Simulation summary

The reaction C10H23Si* + H2 → C10H24Si + H* at a full inhibitor layer of (dimethylamino)dimethyl(octyl)silane (bound by SiMe2(nOct)(NMe2) + H* → SiC10H23* + C2H7N; 0.7 per nm²) on methyl-functionalized amorphous SiO2 (model of SiOCH) with 2.8 Si-CH3/nm² and 1.4 OH/nm² (1.45 nm² cell, gas at 10 Pa) was studied in transition-state theory on HSE06-D3(BJ)//r2SCAN+rVV10 (remark: r2SCAN+rVV10 missed its lab check on layers' densities and losses; one patch of a glass that a learned potential made; the slab may have a lower form), where its Arrhenius activation energy of the gaseous product's desorption step, 250 °C equals 0.94 eV and its log10 k_des (k_des in s⁻¹) for the gaseous product at 250 °C equals 9.4.

The reaction [C4H9S]* + MoO2Cl2 → Cl* + [C4H9S]MoO2Cl at a full inhibitor layer of butanethiol (bound by BuSH + F* → C4H9S* + HF; 4.2 per nm²), less one molecule per cell, on a-HfO2 surface covered with fluorine at 6.7 atoms/nm² (1.19 nm² cell, gas at 10 Pa) was studied in transition-state theory on ωB97M-V//r2SCAN+rVV10 (remark: not checked against measurements; one patch of a glass that a learned potential made; other bonds change too; the slab has a lower form; with estimated vibrations), where its Arrhenius activation energy of the gaseous product's desorption step, 400 °C equals 1.32 eV and its log10 k_des (k_des in s⁻¹) for the gaseous product at 400 °C equals 9.7.